Calculated properties

With r2SCAN+rVV10, we obtain for a substitutional zirconium impurity at the niobium site (Zr_Nb) (site 2 of 2) in HfNb2V3N6 in P3m1 (substitution level 1/8) a density of states within about 0.4 eV of the Fermi level of 0.366 states/eV per atom.
Calculations on an ultrathin sheet of Li2SeI6 in R-3 (thickness 1 layer) with r2SCAN+D3(BJ) yield an electron affinity of 4.7 eV.
With HSE06, we obtain for the (100) surface of La2Au2Ga in P4/mbm (7.9 Å film) a work function of 3.1 eV.
Calculations on Co4AlSi3Ge4 in I-42m with PBEsol yield a volume of 14 Å³/atom.
With rSCAN, we obtain for the (110) surface of ZrSnS4 in Imma (7.7 Å film) a calculated smallest direct gap of 1.158 eV.
Calculations on SnGe2SiSe4S4 in P2 with HSE06 yield an elastic Debye temperature of 205.7 K.
With LDA, we obtain for LaAuZn2Si in Imm2 a calculated band gap of 0.0 eV.
Calculations on the (110) surface of CaLa2Ni2 in Cmmm (12.1 Å film) with r²SCAN yield a work function of 2.6 eV.
Calculations on KCaBiI6 in P312 with HSE06 yield a volume of 48 Å³/atom.
Calculations on As substituting for S (site 4 of 4) in WVS2Se2 in P1 (1 in 8) with r2SCAN+D3(BJ) yield a lattice constant a of 3.241 Å, a lattice constant b of 5.626 Å, a lattice constant c of 12.80 Å, a mean distance from the doped site to its 3 nearest neighbours of 2.521 Å and a change in volume per atom of 0.466 %.
With optPBE-vdW, we obtain for neutral interstitial bismuth (Bi_i) in Sr8ZnBi5 in I-4 (relative to the pure elements, supercell of 28 atoms) (remark: doubtful: it includes the strain energy of another functional's geometry) a defect formation energy of -1.6 eV.
With r²SCAN, we obtain for neutral interstitial neon (Ne_i) in MgV2O6 in C2/m (54-site supercell) a largest shift of a host atom of 0.060 Å.
With r2SCAN+SOC, we obtain for the (010) surface of LaN2 in C2/c (6.1 Å film) a density of states within about 0.2 eV of the Fermi level of 0.465 states/eV per atom.
With rev-vdW-DF2, we obtain for a (001) slab of scheelite-type CaMoO4 in I4_1/a (8.5 Å thick film) an ionization energy of 7.6 eV.
Calculations on a (100) slab of Zn2NBr in Pna2_1 (15.5 Å thick film) with LDA yield an electron affinity of 4.5 eV.
With r2SCAN+SOC, we obtain for a substitutional zirconium impurity at the tantalum site (Zr_Ta) (site 2 of 3) in TiTa3Mo4 in P4/mmm (substitution level 1/12) (remark: doubtful: it includes the strain energy of another functional's geometry) a substitution energy of 0.8 eV.
With r2SCAN+SOC, we obtain for Sr2Pt2In in C2/c (remark: doubtful: it includes the strain energy of another functional's geometry) an energy of formation of -0.9 eV/atom.
Calculations on Mg2GeSiN4 in Pmn21 with PET-OMAD-S (machine-learned potential) yield a bulk modulus of 162 GPa.
With r²SCAN, we obtain for the (10-10) surface of YbCd2 in P63/mmc (15.4 Å film) (remark: doubtful) a density of states within about 0.2 eV of the Fermi level of 1.740 states/eV per atom.
Calculations on the neutral oxygen vacancy (V_O) (next to 1 Ta and 1 Ti) in Sr4TaTi3O12 in Im-3m (relative to the pure elements, supercell of 40 atoms) with r2SCAN+D3(BJ) yield a defect formation energy of 6.8 eV.
With PBEsol, we obtain for a neutral gold-on-scandium antisite defect (Au_Sc) (14-fold site) in Sc3CoAu2 in P4/mmm (24-site supercell) a mean outward shift of the defect site's first shell of neighbours of 0.028 Å and a largest shift of a host atom of 0.056 Å.
Calculations on a (110) slab of Ti2MoPd in Fm-3m (11.0 Å thick film) with HSE06 yield a calculated band gap of 0.0 eV.
With r2SCAN+rVV10, we obtain for a (010) slab of TiNiCu2 in P2_1/m (3.8 Å thick film) a work function of 4.4 eV.
With SevenNet-0 (machine-learned potential), we obtain for Ti2TaSb in P4/mmm (remark: without LO-TO splitting) a top optical phonon of 203 cm-1.